DFT results

| Compound | Symmetry | Theory | L* | CIE a* | b* value | Chroma C* |
|---|---|---|---|---|---|---|
| Ti4NbRu3 | Pmmm | r2SCAN | 82 | -1 | 3 | 3 |